Calculated properties

1. CeRu₂OsB₂ (space group Cmmm): r²SCAN shear modulus 117 GPa, Young modulus 305 GPa
2. NiPtGe₂ (space group P2₁/m): r²SCAN shear modulus 65 GPa, Young modulus 172 GPa
3. HgCd₂ (space group I4/mmm): r²SCAN+rVV10 shear modulus 13 GPa, Young modulus 37 GPa
4. TiGe2 (space group Cmcm): r²SCAN shear modulus 80 GPa, Young modulus 195 GPa